Computed values

crystal, symmetry, system, theory, result
monoclinic GeMgO₄Sn₂, "Cm, #8", at 1 GPa, rev-vdW-DF2, maximum first-shell bond length around tin 2.355 Å; (V − V0)/V0 -2.540 %
orthorhombic Pd₃Sn, "Pmmn, #59", -, GGA-PBEsol, maximum first-shell bond length around tin 2.901 Å
orthorhombic SSe₅Sn₆, "Amm2, #38", -2% biaxial strain parallel to (001), rev-vdW-DF2, maximum first-shell bond length around tin 2.989 Å; perpendicular strain ε⊥ along the (001) normal 0.703 %
SnWO5, Cc, -2% uniaxial strain along [010], r²SCAN, maximum first-shell bond length around tin 2.237 Å; average strain perpendicular to the loading direction 0.549 %
orthorhombic AlLa₂PtSn₂, "Imm2, #44", -, GGA-PBE, maximum first-shell bond length around tin 2.661 Å
orthorhombic CGe₂Si₂Sn, "Imm2, #44", -, GGA-PBE, maximum first-shell bond length around tin 2.301 Å
monoclinic Ge₇Sn, "Cm, #8", +2% biaxial strain parallel to (001), GGA-PBEsol, maximum first-shell bond length around tin 2.661 Å; perpendicular strain ε⊥ along the (001) normal -1.318 %
SnGa4Se7, Pc, +1% uniaxial strain along [001], r²SCAN, maximum first-shell bond length around tin 3.097 Å; average strain perpendicular to the loading direction -0.197 %
Mo2Sn3S10, C2/m, -1.2% uniaxial strain along [010], rev-vdW-DF2, maximum first-shell bond length around tin 2.616 Å; average strain perpendicular to the loading direction 0.462 %
Ag10Cu2Sn3Sb, Pm, +0.8% uniaxial strain along [010], r²SCAN, maximum first-shell bond length around tin 3.072 Å; average strain perpendicular to the loading direction -0.323 %
monoclinic AuBi₄CuSn₄, "C2, #5", +0.8% biaxial strain parallel to (001), GGA-PBE, maximum first-shell bond length around tin 3.405 Å; perpendicular strain ε⊥ along the (001) normal -0.694 %
CuIn2Sn2, C2/c, -4.5% uniaxial strain along [010], GGA-PBEsol, maximum first-shell bond length around tin 3.398 Å
orthorhombic S₄SnW, "Imma, #74", uniaxial strain ε = -0.5% along [010], r²SCAN, maximum first-shell bond length around tin 2.635 Å; average strain perpendicular to the loading direction 0.112 %
orthorhombic Pt₃Sn₂Zn₃, "Pmm2, #25", uniaxial strain ε = -2% along [100], r²SCAN, maximum first-shell bond length around tin 3.047 Å; average strain perpendicular to the loading direction 0.903 %
orthorhombic O₃PbSn, "Amm2, #38", uniaxial strain ε = -1% along [001], GGA-PBE, maximum first-shell bond length around tin 2.126 Å; average strain perpendicular to the loading direction 0.234 %
orthorhombic O₈Si₃Sn, "Cmmm, #65", uniaxial strain ε = -1.6% along [001], DFT-LDA, maximum first-shell bond length around tin 2.007 Å; average strain perpendicular to the loading direction 0.505 %
orthorhombic Au₂CuInSn₄, "Pmn2₁, #31", -, GGA-PBEsol, maximum first-shell bond length around tin 3.513 Å
orthorhombic Ge₃O₈Sn, "Cmmm, #65", uniaxial strain ε = -3% along [001], GGA-PBE, maximum first-shell bond length around tin 2.097 Å; average strain perpendicular to the loading direction 1.149 %
monoclinic Ge₄Si₃Sn₃, "Cm, #8", -1% biaxial strain parallel to (001), r²SCAN, maximum first-shell bond length around tin 2.776 Å; perpendicular strain ε⊥ along the (001) normal 0.616 %
orthorhombic PtSn₄, "Ccce, #68", -, GGA-PBEsol, maximum first-shell bond length around tin 3.022 Å
orthorhombic Hf₃O₈Sn, "Amm2, #38", +2.4% biaxial strain parallel to (001), DFT-LDA, maximum first-shell bond length around tin 2.088 Å; perpendicular strain ε⊥ along the (001) normal -1.050 %
SnSi4C5, Imm2, -1% biaxial strain in the (001) plane, GGA-PBEsol, maximum first-shell bond length around tin 2.141 Å; perpendicular strain ε⊥ along the (001) normal 0.746 %
orthorhombic Ge₄Si₃Sn, "Amm2, #38", -1.2% biaxial strain parallel to (010), GGA-PBE, maximum first-shell bond length around tin 2.603 Å; perpendicular strain ε⊥ along the (010) normal 0.618 %
SnGeSi2O8, Pm, -1.5% biaxial strain in the (100) plane, r²SCAN, maximum first-shell bond length around tin 2.067 Å; perpendicular strain ε⊥ along the (100) normal 1.567 %